Simulation summary

According to r2SCAN+rVV10, Sr3Cd2As2S2 (R-3m) has a formation energy of -1.5 eV atom⁻¹.
At the DFT (r2SCAN) level, WTa$_{27}$ZnSi$_8$N$_{40}$ (No. 156) shows a formation energy of -1.2 eV atom⁻¹.
According to DFT (r2SCAN), Ba4Sb6O19 (Pn-3) has a formation energy of -2.1 eV atom⁻¹.
In experiments on CaSe (Fm-3m), the formation enthalpy is -88 kcal/mol (298 K). At the DFT (r2SCAN) level, CaSe (No. 166) shows a formation energy of -2.3 eV atom⁻¹.